Simulation summary

Compound, Symmetry, Method, Remark, Result
BiMgO6Sb, "P4_2nm, No. 102", DFT (LDA), doubtful: it includes the strain energy of another functional's geometry, ΔHf -1.90 eV/atom
GeO8Si2Sn, "Pm, No. 6", MACE-MPA-0 (machine-learned potential), -, bulk elastic modulus 228 GPa
Ba2MnO6Ti, "Fm-3m, No. 225", DFT-PBEsol, not the ground state, a 7.835 Å
NbO8TaY2, "C222, No. 21", DFT-PBEsol, -, density ρ 5.530 g/cc; mean NN distance 2.004 Å; a 5.633 Å; b 10.97 Å; unit-cell parameter c 5.633 Å; mean nearest-neighbour (NN) distance of niobium for a coordination number of 6 1.995 Å